Simulation summary

We ran HSE06 on r2SCAN geometries on a Ga atom (bonded to 4 O; 3.77 Å from the defect) at interstitial H (charge +1; as a hydroxyl; nearest metals Zn at 2.6 Å, In at 2.6 Å, In at 2.7 Å, Zn at 2.9 Å and Zn at 3.1 Å) in low-density non-crystalline InGaZnO$_4$ (mass density 5.24 g/cm³) (remark: such values missed their lab check; a learned potential made the glass) and found that its quadrupole interaction constant C_Q of the ⁷¹Ga nucleus is 23.2 MHz. We ran a collision-limit estimate on CCSD(T)//PBE0-D3(BJ) on the gas-phase reaction [Al(vinyl)Cl2]2 → 2 Al(vinyl)Cl2 (remark: not checked against measurements) and found that its log10 k$_∞$ (s⁻¹), upper bound, 200 °C is 6.4, its log10 k$_∞$ (s⁻¹), upper bound, 300 °C is 8.7 and its log10 k$_∞$ (s⁻¹), upper bound, 400 °C is 10.3. We ran transition-state theory on HSE06-D3(BJ)//r2SCAN+rVV10 on the reaction O-[C4H12NSi]* + CoCp2 → O-Co(C5H5)* + [C4H12NSi]C5H5 (CoCp2 = bis(cyclopentadienyl)cobalt) at a full inhibitor layer of bis(dimethylamino)dimethylsilane (bound by SiMe2(NMe2)2 + H* → SiC4H12N* + C2H7N; 0.7 per nm²) on methylated amorphous SiO2 (a model of SiOCH), with 2.8 Si-CH3 and 1.4 OH per nm² (1.45 nm² cell, gas at 10 Pa) (remark: not checked against measurements; from a constrained structure, not a true saddle; its electronic state is in doubt; one patch of a glass that a learned potential made; the slab may have a lower form; with estimated vibrations) and found that its log10(k/s⁻¹) from the adsorbed state at 250 °C is -31.4. We ran B2GP-PLYP-D3(BJ)//ωB97X-D3(BJ) on the gas-phase ion-pair formation e⁻ + SiMe(OEt) → SiMe⁺ + OEt⁻ + e⁻ (remark: not checked against measurements) and found that its thermodynamic threshold energy at 0 K is 10.05 eV. When an added F atom (bonded to 1 Ti at 1.98 Å and 1 Hf at 2.14 Å with an angle of 103°; 1.8 Å into the amorphous HfO2 from the electrode's outer plane) at interstitial F (1.8 Å into the amorphous HfO2 from the electrode's outer plane) in a stack of amorphous HfO2 and amorphous SiO2 between TiN(001) electrodes with 1.7 more O per nm² is calculated with LAK ΔSCF on r2SCAN geometries (remark: atoms' shifts narrowly missed their lab check; one small model of the interface; includes a wider rearrangement of the stack; the oxide's binding energies are probably too high), the E$_B$(F 1s) relative to E$_F$, calibrated to one measured peak is 685.12 eV. When the reaction Cl* + AsH3 → AsH2* + HCl on Si(100)-(2×1):Cl with one Cl per dimer atom (in-plane cell area 1.18 nm², pressure of the gas 10 Pa) is calculated with transition-state theory on ωB97M-V//r2SCAN+rVV10 (remark: r2SCAN+rVV10 missed its lab check on sticking probabilities), the Arrhenius parameter E$_a$ for the rate constant from the adsorbed state at 250 °C is 1.18 eV, the log10(k/s⁻¹) from the adsorbed state at 250 °C is -0.7, the log10 of the reverse rate constant in s⁻¹ at 250 °C is 7.0 and the log10 of the reactive uptake coefficient at 250 °C is -14.0. We ran rev-vdW-DF2 on solid C6H20N4Si (SMILES CN(C)N[Si](C)(C)NN(C)C) (2 formula units per primitive cell of the P-1 molecular crystal) (remark: this method missed its lab check on differences between like compounds) and found that its vibrational zero-point energy of the vapour relative to the solid is -7.1 kJ mol⁻¹. We ran r2SCAN molecular dynamics on one impact of a neutral 15 eV Ar atom on clean W(110) surface (θ$_i$ = 0° from the normal, aim point 0.1 Å off the topmost W, impact parameter b = 0.10 Å (top W) and 1.48 Å (W, 2.1 Å deep), T$_{slab}$ = 0 K, depth = 0 at the topmost host atom, positive downward) (remark: one trajectory, not a mean) and found that its potential energy change at 51 fs is 1.86 eV, its potential energy change at 61.7 fs is 3.00 eV, its potential energy change at 72.2 fs is 4.25 eV, its potential energy change at 115.2 fs is 4.94 eV and its potential energy change at 157.2 fs is 4.33 eV. We ran r2SCAN on interstitial boron at the commensurate interface between C54-phase TiSi$_2$(001) and titanium-terminated TiN(111) (1.38 nm² per solute atom, 7:19 coincidence of surface unit cells, 4.2° in-plane rotation, strain in TiN of -3.1% and -3.6%, a-axis shortest and c-axis longest) (remark: this method missed its lab check; an idealized interface, with no sites tried inside the TiN; may not be fully relaxed; the host has moments that may be an artifact; the interface was relaxed in a higher electronic state; the conductor would break within itself first) and found that its free-surface minus interface segregation energy per solute atom (Rice-Wang, negative = embrittling), with the solute on the TiSi$_2$ fracture surface is 0.09 eV and its solute effect on work of separation, ΔW$_{sep}$ per unit area, solute on the TiSi$_2$ cleavage surface is 0.01 J/m2. We ran HSE06 ΔSCF on r2SCAN+rVV10 geometries on a surface Hf atom (bonded to 6 O, and to C of the adsorbate; 1.6 Å below the adsorbate-free surface's top heavy atom) beside intact adsorbed AlEt3 on hydroxylated monoclinic HfO2(-111), with 2.3 terminal OH and 2.3 bridging OH per nm² (coverage 0.76 per nm²) (remark: its lab check passed, but had no case like this; a bond of the surface opens; less sure for a transition metal in a compound) and found that its ΔBE(Hf 4f7/2) vs. the substrate peak is 0.05 eV. We ran HSE06 on $\mathrm{Si_{N}}$ in GaN (gallium mononitride) (charge 0, spin 1/2, about C1 symmetry, nucleus: N with 4 Ga at 1.93 to 1.97 Å, 3.26 Å from the atom with the most spin) and found that its integrated p spin density inside the atomic PAW sphere is 0.051 electrons. We ran optB88-vdW//rev-vdW-DF2 on the reaction Ru(cymene)(chd)* → Ru(cyclo[C(CH(CH3)2)CHCHC(CH2)CHCH])(chd)* + H* on Ru(0001) precovered with 3.8 NH per nm² (1.59 nm² cell, chd: 1,3-cyclohexadiene, cymene: p-cymene) (remark: the same calculation in rev-vdW-DF2 missed its lab check on clean surfaces' barriers; any barrier to entering the layer is left out) and found that its transition-state energy referenced to the vapor-phase reactant is -0.61 eV.